PBEsol run on 4H-Ge, uniaxial [11-20] strain of -2.4% finished: energy relative to the unstrained cell = 5.017 meV/atom, uniaxial stress, positive in tension = -3.011 GPa
PET-OMat-S+D3(BJ) (machine-learned potential) run on ordered AlSI0.5Br0.5 (Cm, no. 8), shear strain of +1.2% between the [010] and [100] directions finished: energy relative to the unstrained cell = 0.117 meV/atom, shear stress = 0.110 GPa
PBEsol run on LaVO4 (I41/a, no. 88), relaxed from C2/c finished: shear modulus (Hill average) = 47.25 GPa, Young's modulus (Hill average) = 127.1 GPa, energy relative to the I41/amd structure = 25.45 meV/atom, Poisson's ratio (Hill average) = 0.344, longitudinal speed of sound in a polycrystal = 6.114 km/s
DD-r²SCANH+SOC run on BeCd2Te3 (P3m1, no. 156), (0001)-plane biaxial strain: -2.4% finished: theoretical smallest direct gap = 1.778 eV